DFT results

When Ir self-diffusion along the coincidence interface of Ir(111) with β-Si3N4(0001) (periodic interface cell with 25:3 surface cells, 30° between the lattices, Si3N4 strain 3.2% × 3.2%) is calculated with DFT-PBEsol (remark: the same calculation in r2SCAN missed its lab check; an idealized interface), the formation energy of the Ir vacancy is 0.22 eV and the formation energy of the Ir self-interstitial is 0.74 eV.

When an In atom (bonded to 5 O and 1 H; to 6 O without the defect; 2.06 Å from the defect) at an O vacancy holding two H (charge 0; as two H on metals; the missing O was bonded to 1 In and 2 Ga; nearest metals Ga at 1.9 Å, Ga at 2.0 Å, In at 2.5 Å, In at 3.1 Å and In at 3.3 Å) in amorphous In-Ga-O with In:Ga = 2:1 is calculated with HSE06 on r²SCAN geometries (remark: such values missed their lab check, which had only other elements; a learned potential made the glass), the quadrupole coupling C_Q of ¹¹⁵In is 108 MHz.